When gaseous CoCl(CO)2 (name: dicarbonylchlorocobalt) is calculated with ωB97M-V//ωB97X-D3(BJ) (remark: not checked against measurements; spin-contaminated), the vertical first electron affinity is 1.23 eV and the first VDE of the corresponding monoanion is 1.91 eV.